{"compound": "W in place of Hf at the 180° domain wall on (100) in polar orthorhombic (Pca21) HfO2", "system": "with the tetragonal pattern reversed and the polar layers in register, charge +2, defect at (0, 0, 0) of the non-polar parent's cell, one defect per 51 Å² of wall", "method": "PBEsol on r²SCAN+rVV10 geometries", "remark": "not checked against measurements; uncorrected for its images' field, which can attract the wall", "binding energy between defect and domain wall, E_b > 0 for attraction [eV]": 0.160, "defect energy offset between the two domains, magnitude [eV]": 0.003}